Calculated properties

Crystal; Symmetry; System; Theory; Result
Ni2PdCo2; R-3m; -; EAM (force field); lowest optical phonon at the zone centre (negative if imaginary) 62.53 cm⁻¹
In4Se3S; P63mc; As on the S site (As_S), 1 in every 6 substituted; rVV10; calculated gap between filled and empty levels 0.000 eV
CaC2-type yttrium dicarbide; -; -; DFT (LDA); "density of states within about 0.2 eV of the Fermi level 0.259 states/eV per atom; mean Fermi velocity 9.286 10⁵ m/s"
Y2CaAs2; P4/mbm; (101) facet, 10.5 Å thick layer; DFT-HSE06; ionization potential 3.16 eV
SnGe11Si4; P1; -; DFT-r2SCAN; density of states within about 0.4 eV of the Fermi level 0.042 states/eV per atom
Mo3Ta2; P4/mmm; Nb on the Mo site (Nb_Mo) (site 2 of 4), 16.7% Nb doping; DFT-r2SCAN; "lattice constant a 3.210 Å; lattice constant c 16.20 Å; mean distance from the doped site to its 8 nearest neighbours 2.857 Å; change in volume per atom 1.526 %"
Ga2PdY2; C2/m; (010) facet, 8.6 Å thick layer; DFT-HSE06; work function 3.53 eV
inverse Heusler CoFe2Ge; -; Bi on the Co site (Bi_Co), 1 in every 8 substituted; DFT-PBEsol; "density of states within about 0.4 eV of the Fermi level 0.690 states/eV per atom; spin polarisation near the Fermi level -20.24 %; net spin moment of the cell 41.48 μB; largest spin moment on one atom 2.705 μB"